DFT results

Within PBEsol, a thin film exposing the (110) face of Ti3W2Zn (≈9 Å thick, Ti → Zr substitution at the outermost Ti sites) is found to have a density of states within about 0.2 eV of the Fermi level of 1.062 states/eV per atom.
The Cu_Mg defect in hexagonal Mg3Pd2AuGa3 (space group P-62m, #189) (substituted fraction x = 1/9) was studied in PBEsol, where its density of states within about 0.4 eV of the Fermi level equals 0.329 states/eV per atom.
The (11-20) surface of Ag6Cu (space group R-3) (11.2 Å film) was studied in r2SCAN, where its work function equals 4.16 eV.
Within r2SCAN, a (11-20)-oriented surface of rhombohedral LaRh2CoGa4 (space group R-3m, #166) (4.2 Å thick film) is found to have a mean distance to the nearest neighbour of 2.416 Å, a distance between the film's outermost nuclei of 3.285 Å and a shortest distance between two atoms of 2.356 Å.